{"formula": "Al2CoCu2", "sg": "I4/mmm", "xc": "r2SCAN", "calculated bandgap energy [eV]": 0.00}
{"formula": "SrHgO2", "sg": "R-3m", "xc": "DD-r2SCANH with spin-orbit coupling", "calculated bandgap energy [eV]": 5.15}
{"formula": "BaLu2O5Pt", "sg": "P4/mbm", "xc": "r2SCAN", "calculated bandgap energy [eV]": 2.96}
{"formula": "Mn3Sb2As", "sg": "C2/c", "xc": "r2SCAN", "calculated bandgap energy [eV]": 0.00}
{"formula": "Sc2(SeO3)3", "sg": "P63/m", "xc": "r2SCAN+rVV10", "calculated bandgap energy [eV]": 4.54}
{"formula": "AuF6HfNa", "sg": "P-6", "xc": "HSE06", "calculated bandgap energy [eV]": 3.40}
{"formula": "MnRhIr", "sg": "Imm2", "xc": "r2SCAN", "calculated bandgap energy [eV]": 0.00}
{"formula": "CuHfS4Sc", "sg": "P3m1", "xc": "HSE06", "calculated bandgap energy [eV]": 0.16}
{"formula": "RbTaF6", "sg": "R-3", "xc": "G0W0 with spin-orbit coupling", "calculated bandgap energy [eV]": 11.10}
{"formula": "Cs2F6Zr", "sg": "Fm-3m", "xc": "PBE", "calculated bandgap energy [eV]": 7.14}
{"formula": "Ge4OsP4", "sg": "P1", "xc": "HSE06", "calculated bandgap energy [eV]": 1.84}
{"formula": "K4Au2O", "sg": "I4/mmm", "xc": "HSE06", "calculated bandgap energy [eV]": 1.71}
{"formula": "zinc blende MnTe", "experiment": "MnTe (zincblende, F-43m): band gap = 3.2 eV (film, s-p bandgap, MBE epilayer, optical reflectance)", "xc": "r2SCAN", "calculated bandgap energy [eV]": 2.01}
{"formula": "Ga3PTe3", "sg": "Cm", "xc": "HSEsol", "calculated bandgap energy [eV]": 0.43}
{"formula": "CrCuTe2", "sg": "Fd-3m", "xc": "r2SCAN", "calculated bandgap energy [eV]": 0.00}
{"formula": "C2MgN2Pd", "sg": "R-3m", "xc": "HSE06", "calculated bandgap energy [eV]": 0.00}